Simulation summary

* trigonal CuHf2Zn6 (space group #164), (10-10) facet, 9.2 Å film: HSE06 computed band-gap energy 0.00 eV
* MgSbZr, slab model of the (001) surface, about 7 Å thick (on the ordered crystal's own axes), with Zn for the outermost Mg: HSE06 electronic density of states near the Fermi level (within about 0.2 eV) 0.368 states/eV per atom
* SrZnRhSn2 (space group P4/nmm), (100) surface, 9.1 Å film: r²SCAN mean nearest-neighbour distance 2.787 angstrom, slab thickness between the outermost nuclei 7.292 angstrom, minimum atomic pair distance r_min 2.579 angstrom
* triclinic FH4MnO5P (space group #2), V_H (q = 0) (site 2 of 4), 24-atom cell, from the pure elements: rVV10 defect formation energy 0.85 eV